Calculations on the aqueous cleavage of the Si-Si bond of SiH(OH)-Si on an edge of a ten-atom cage cut from silicon and capped with H, as on a (100) face (a cluster model of silicon) by water (helped by H3PO4) (3 further explicit waters, etchant at 1 mol/L, associative path) with PBE0-D3(BJ)/SMD//B3LYP-D4 (remark: this method missed its lab check) yield a Gibbs energy barrier at 25 °C (largest rise from the reactants or any minimum reached first) of 94.3 kJ/mol and a log10 of the Eyring rate per bond in s⁻¹ (25 °C, 1 mol/L of etchant) of -3.7.